Computed values

With HSE06, we obtain for Ga2Al5InN8 [Pm] (remark: doubtful: it includes the strain energy of another functional's geometry) a ΔE_mix vs. Pmn21 GaAl₃N₄ and Pmn21 GaIn₃N₄ of 24.19 meV atom⁻¹. With BEEF-vdW, we obtain for GaAlIn₂N₄ [Pc] a ΔE_mix vs. Pmn21 GaAl₃N₄ and Pmn21 GaIn₃N₄ of 8.232 meV atom⁻¹.